First-principles data

Task: estimate the r²SCAN result for HfTi2Ni (space group P4/mmm).
Answer: partial DOS of Hf 5d states at E<sub>F</sub> per eV and Hf atom 0.49, partial DOS of Ti 3d states at E<sub>F</sub> per eV and Ti atom 1.10 and partial DOS of Ni 3d states at E<sub>F</sub> per eV and Ni atom 0.55